- intermetallic Hf<sub>3</sub>Mo<sub>2</sub>Pd (P4/mmm), in the unit cell of Nb<sub>3</sub>Mo<sub>2</sub>Pd: DFT-PBEsol density of states within about 0.2 eV of the Fermi level 0.836 states/eV per atom, Drude plasma energy (mean over directions) 5.343 eV, Drude plasma energy (in the basal plane) 5.677 eV, Drude plasma energy (along c) 4.601 eV, resistivity times mean free path, ρλ (mean over directions) 8.825 10⁻¹⁶ Ω m², resistivity times mean free path, ρλ (in the basal plane) 7.640 10⁻¹⁶ Ω m²
- intermetallic PdPt<sub>5</sub>Ag<sub>2</sub> (Immm), under uniaxial strain of +0.8% in the [001] direction: r²SCAN+SOC density of states within about 0.2 eV of the Fermi level 0.855 states/eV per atom
- Cd2STe (R-3m), at 2 GPa: DFT (LDA) density of states within about 0.2 eV of the Fermi level 0.252 states/eV per atom, mean Fermi velocity 5.902 10⁵ m/s
- TiPt<sub>2</sub>S<sub>2</sub>Se<sub>4</sub> (P3m1), pressurized to 4 GPa: r²SCAN+D3(BJ) density of states within about 0.2 eV of the Fermi level 0.225 states/eV per atom
- epsilon1-Cu<sub>3</sub>Ge, under uniaxial strain of -1% in the [001] direction: r²SCAN+D3(BJ)-ATM density of states within about 0.2 eV of the Fermi level 0.257 states/eV per atom, energy relative to the unstrained cell 0.320 meV/atom, uniaxial stress, positive in tension -1.086 GPa
- intermetallic BaAlZn<sub>2</sub> (Fm-3m): optB88-vdW (remark: doubtful) density of states within about 0.2 eV of the Fermi level 0.352 states/eV per atom
- intermetallic NiAu<sub>4</sub>Ag (P4/mmm), sheared by +4.5% between the [100] and [001] axes: DFT (LDA) density of states within about 0.2 eV of the Fermi level 0.421 states/eV per atom, energy relative to the unstrained cell 7.844 meV/atom, shear stress 3.585 GPa
- tantalum molybdenum tin phosphide (Ta<sub>3</sub>MoSnP<sub>3</sub>) (Amm2): DFT-PBEsol density of states within about 0.2 eV of the Fermi level 0.418 states/eV per atom, shear modulus (Hill average) 86.06 GPa, Young's modulus (Hill average) 223.4 GPa, Poisson's ratio (Hill average) 0.298, longitudinal speed of sound in a polycrystal 5.279 km/s, transverse speed of sound in a polycrystal 2.830 km/s